First-principles data

At the GGA-PBE level, ScCu₂InO₄ (scandium copper indium oxide) (P3̄m1) (ε = +2% along [11̄00], all other strain components zero) shows a strain energy of 2.822 meV atom⁻¹ and an axial stress under uniaxial loading (tensile positive) of 3.479 GPa.
According to CHGNet 0.3.0 (machine-learned potential), intermetallic AgCuAl (P3m1) (+2.25% [11̄00]/[112̄0] shear strain) has a strain energy of 0.597 meV atom⁻¹ and a shear component of the stress tensor of 0.542 GPa.
According to GFN1-xTB (tight binding), MoS₂Se₂W (P6̄m2) (biaxial ε_∥ = -1%, (0001) plane) (remark: doubtful: it relaxed to a cell whose proportions differ from the given one's by over 8%) has a strain energy of 2.277 meV atom⁻¹ and an average in-plane stress (σ_xx + σ_yy)/2 (tensile > 0) of -2.029 GPa.
According to revPBE, a two-dimensional (2D) nanosheet of WS₂ (tungsten sulfide) (+0.75% in-plane biaxial strain) has a strain energy of 1.787 meV atom⁻¹ and an average in-plane stress (tensile positive) of 1.259 N/m.
At the GGA-PBE level, As₃NbPTa₃ (C2) (under biaxial strain of +2.4% in the (001) plane, other dimensions fixed) shows a strain energy of 25.10 meV atom⁻¹ and an average in-plane stress (σ_xx + σ_yy)/2 (tensile > 0) of 9.289 GPa.
At the PET-OMAD-S (machine-learned potential) level, K2TaVO6 (Amm2) (-2.25% biaxial strain in the (001) plane) shows a strain energy of 12.40 meV atom⁻¹ and an average in-plane stress (σ_xx + σ_yy)/2 (tensile > 0) of -7.420 GPa.
According to vdW-DF-C09, Ag₂CO₃ (P2₁/m) (under biaxial strain of +4.5% in the (100) plane, other dimensions fixed) has a strain energy of 32.26 meV atom⁻¹ and an average in-plane stress (σ_xx + σ_yy)/2 (tensile > 0) of 8.156 GPa.
At the SevenNet-l3i5+D3(BJ) (machine-learned potential) level, BaO₆SrTe₂ (Pm) (biaxial ε_∥ = +1%, (001) plane) shows a strain energy of 1.209 meV atom⁻¹ and an average in-plane stress (σ_xx + σ_yy)/2 (tensile > 0) of 1.069 GPa.